DFT results

We ran r2SCAN+rVV10 on Ge1 In1 Te2 [R3̄m, no. 166] and found that its modulus of rigidity is 23 GPa and its Young's modulus is 60 GPa. When Ca2 Ge3 Pd9 [C2/c, no. 15] is calculated with r2SCAN meta-GGA, the modulus of rigidity is 33 GPa and the Young's modulus is 92 GPa. We ran r2SCAN meta-GGA on Sc8CN3 [R-3m] and found that its modulus of rigidity is 61 GPa and its Young's modulus is 153 GPa. When Cl1 La1 Te1 [Pnma, no. 62] is calculated with r2SCAN+rVV10, the modulus of rigidity is 31 GPa and the Young's modulus is 80 GPa. When Co5 Fe3 [P4/mmm, no. 123] is calculated with r2SCAN meta-GGA, the modulus of rigidity is 116 GPa and the Young's modulus is 292 GPa. When Pb1 Pd1 Y1 [P6̄2m, no. 189] is calculated with r2SCAN meta-GGA, the modulus of rigidity is 40 GPa and the Young's modulus is 105 GPa. When W4Mo [R-3m] is calculated with r2SCAN meta-GGA, the modulus of rigidity is 156 GPa and the Young's modulus is 401 GPa. We ran r2SCAN meta-GGA on CuMgInTe3 [P-4] and found that its modulus of rigidity is 18 GPa and its Young's modulus is 48 GPa.